## hydrogen-passivated Si(100)-2×1 surface with one H bonded to each dimer Si atom, reaction Si-H* + InMe2(dmp) → Si-InMe(dmp)* + CH4 (ligand exchange on a hydrogen-ended surface; dmp = 3-dimethylaminopropyl), lateral cell size 1.18 nm²
r2SCAN+rVV10 results
remark: not checked against measurements; includes a rearrangement after desorption
volatile by-product desorption energy: -0.08 eV

## fluorine-passivated Si₀.₅Ge₀.₅(100)-2×1 surface with a single F bonded to every dimer atom, etch step (*Si)SiF3 + *Ge-F → *Si-*Ge + SiF4(g), where the two that stay were already bonded before the step (SiF4 leaving, with a neighbour's F; once the site has reacted with 2 F2), initial-state bond distances at the Si site: 1.56, 1.58 and 1.60 Å to F, 2.33 Å to another Si, with the 2.33 Å bond breaking, surface cell of 1.22 nm²
HSE06-D3(BJ)//r2SCAN+rVV10 with a ωB97M-V cluster correction results
remark: r2SCAN+rVV10 missed its lab check on desorption; includes a rearrangement after desorption; may include the relief of strain in an etched pit; one random arrangement of the alloy
desorption energy E_des of the volatile product: -0.11 eV

## β-Si₃N₄(0001) with surface densities of 6.0 NH₂/nm² and 6.0 NH/nm², etch step (*N)2(*NH)SiF + HF(g) + NH3(g) → (*N)(*NH)SiF2 + *NH + NH3(g) (HF breaking the Si-N back bond (to *N), with NH3 as the proton's relay), A = 1.50 nm² per surface cell
RPBE//r2SCAN+rVV10 results
remark: not checked against measurements; a better way to the gas may need less
ΔE_des of the gaseous product: 0.03 eV

## α-cristobalite SiO2(101) with 4.9 F per nm², etch step (*O)SiF3 + ClF3(g) → *OClF2 + SiF4(g) (ClF3 breaking the last Si-O back bond; once the site has reacted with 2 HF), 1.63 nm² cell
RPBE//r2SCAN+rVV10 results
remark: not checked against measurements; a better way to the gas may need less; other bonds change too
desorption energy E_des of the volatile product: -0.24 eV

## LiF(100) surface, ligand transfer F* + Htfac → tfac* + HF (tfac = trifluoroacetylacetonate), which hands tfac to a top Li atom (originally bonded to 5 F), A = 1.18 nm² per surface cell
RPBE//r2SCAN+rVV10 results
remark: not checked against measurements; includes a rearrangement after desorption; the ligand ends on another atom
ΔE_des of the gaseous product: -0.50 eV

## β-Ga₂O₃(010) (clean surface), etch step *OH + *OH → *O + H2O(g) (H2O forming from OH and a neighbouring OH; once the site has reacted with 2 HF), 1.37 nm² slab model
r2SCAN+rVV10 results
remark: not checked against measurements; a better way to the gas may need less; the product is barely a minimum; the surface is metastable, as it has a lower form
desorption energy E_des of the volatile product: 1.15 eV

## pristine InP(110) surface, etch step *In + *PH2 + HBr(g) → *In-Br + PH3(g) (HBr turning PH2 into PH3; once the site has reacted with 2 HBr), A = 1.47 nm² per surface cell
ωB97M-V//r2SCAN+rVV10 results
remark: not checked against measurements; a better way to the gas may need less; the reference surface relaxed to a lower form
ΔE_des of the gaseous product: 1.22 eV

## GaF3(01-12) with one added GaF3 unit, ligand transfer F* + SiCl4 → Cl* + SiFCl3, which hands Cl to the added Ga atom (originally bonded to 6 F), 2.01 nm² cell
HSE06-D3(BJ)//r2SCAN+rVV10 results
remark: not checked against measurements; includes a rearrangement after desorption; the product has a lower form
ΔE_des of the gaseous product: -0.31 eV